Simulation summary

PBEsol gives tetragonal CuAu3In8 (P422, #89) a ΔEf of -0.1 eV per atom. r2SCAN predicts that a neutral Al-site vacancy (V_Al) in tetragonal InGaAl2N4 (I-42m, #121) (supercell size: 32 atoms) has a total magnetization of the cell of 1 μB and a largest local spin magnetic moment μ_spin of 0.216 μB. mBEEF gives a (10-10) slab of trigonal AgAl5 (P-3m1, #164) (t_film = 12.4 Å) (remark: doubtful: it includes the strain energy of another functional's geometry) a surface energy γ of 0.9 J/m2. LDA gives orthorhombic MgScTiS4 (Imma, #74) a density of states within about 0.4 eV of the Fermi energy of 0.504 states/eV per atom, an electron spin polarization in an energy window around EF of 51.36 % and a largest local spin magnetic moment μ_spin of 0.812 μB. r²SCAN+D3(BJ) gives a neutral La vacancy (next to 3 Bi and 3 Te) in La8Bi3Te4Se (R-3m) (32-atom cell, from the pure elements) a defect formation enthalpy ΔHf of 2.6 eV. LDA+U gives the (100) surface of Ti4CO5 (C2/m) (6.1 Å film) (remark: doubtful: it includes the strain energy of another functional's geometry) a surface energy γ of 1.0 J/m2. HSE06 predicts that Sb substituting for Cu in SrCu2B2O6 (I4/mcm) (1 in 8) (remark: not the ground state; doubtful) has a theoretical maximum bandgap in the neighbourhood of the Fermi energy of 1.705 eV. AM05 predicts that tetragonal WMo6 (I4/mmm, #139) has a density of states within about 0.4 eV of the Fermi energy of 0.643 states/eV per atom. HSE06 gives a (11-20) slab of hexagonal Sc2PAs (P6_3/mmc, #194) (t_film = 3.8 Å) (remark: doubtful: this k-mesh is coarse for a metal) a VBM depth below vacuum of 6.0 eV. HISS predicts that a (010) slab of orthorhombic Tl2HgSe2 (Pbam, #55) (t_film = 17.1 Å) has a VBM depth below vacuum of 5.7 eV. PBEsol gives orthorhombic HfTi3Mn3Ir (Pmmm, #47) an energy relative to the composition-weighted average of Hf4Mn3Ir and Ti4Mn3Ir in their Pmmm forms of 21.39 meV per atom, a Poisson's ratio νH in the Hill approximation of 0.310, a speed of sound (longitudinal, polycrystalline) of 5.571 km s⁻¹, a vt (polycrystal) of 2.922 km s⁻¹ and a ΘD (elastic) of 405.7 K. r2SCAN gives a neutral Al-site vacancy (V_Al) in cubic MgIrRhAl (F-43m, #216) (supercell size: 32 atoms) a mean outward relaxation of the nearest neighbours around the defect of 0.007 Å and a maximum host-atom displacement Δr_max of 0.033 Å. HSE06 gives a (100) slab of tetragonal In2AlAs2Sb (I-4m2, #119) (t_film = 6.5 Å) an EA of 4.5 eV. r2SCAN predicts that MnCu2Al Heusler alloy (Fm-3m, #225) has a total magnetic moment per atom of 0.9 μB per atom. Measurements on it find a saturation moment per atom of 1 μB (Heusler). LDA gives a Ba dopant on a Sr site (Ba_Sr) in cubic SrPd4Ag (F-43m, #216) (1/4 substitution) a density of states within about 0.4 eV of the Fermi energy of 0.641 states/eV per atom. PBEsol predicts that IrFe3Ru5 (Imm2) has a volume of 13 A^3/atom.